First-principles data

1. tetragonal Fe3Co2Ni (P4/mmm, tetragonal): SevenNet-l3i5 (machine-learned potential) elastic constant C44 149.6 GPa